Q: What does collision-limit rate theory on ωB97M-V//ωB97X-D3(BJ) give for the silyl-transfer reaction ScBr3 + SiHCl3 → Sc(SiCl3)Br2 + HBr in the gas phase (remark: not checked against measurements; no saddle was found, and the real rate may be far lower; an atom bridges the metal and another atom in the product)?
A: The log₁₀ of the upper-bound fraction of reactive collisions at 100 °C (infinite-pressure limit) is -20.7, the log₁₀ of the upper-bound fraction of reactive collisions at 200 °C (infinite-pressure limit) is -16.5, the log₁₀ of the upper-bound fraction of reactive collisions at 300 °C (infinite-pressure limit) is -13.7 and the log₁₀ of the upper-bound fraction of reactive collisions at 400 °C (infinite-pressure limit) is -11.8.

Q: What does collision-limit rate theory on ωB97M-V//ωB97X-D3(BJ) give for the gas-phase reaction Hf(NH2)3Cl + NH3 → Hf(NH2)4 + HCl (remark: this method missed its lab check on rates; no saddle was found, and the real rate may be far lower)?
A: The log₁₀ of the upper-bound fraction of reactive collisions at 100 °C (infinite-pressure limit) is -15.1, the log₁₀ of the upper-bound fraction of reactive collisions at 200 °C (infinite-pressure limit) is -11.8, the log₁₀ of the upper-bound fraction of reactive collisions at 300 °C (infinite-pressure limit) is -9.7 and the log₁₀ of the upper-bound fraction of reactive collisions at 400 °C (infinite-pressure limit) is -8.2.